| Compound | Space group | System | Functional | Energy cost of the most favorable two-atom site exchange from a machine learning interatomic potential, in cells relaxed by that potential and not by DFT [eV] | Lowest alternative site-ordering energy with the crystal as zero, by MLIP on cells optimised with the MLIP and not DFT (smallest cells, or any cell when clearly below zero) [meV per atom] |
|---|---|---|---|---|---|
| La2Cu2Te3Se | P21, monoclinic | pair: Se Te | a learned potential | -0.35 | -15 |
| intermetallic TmZrGa4 | Imm2, orthorhombic | pair: Tm Zr | a learned potential | -0.04 | -6 |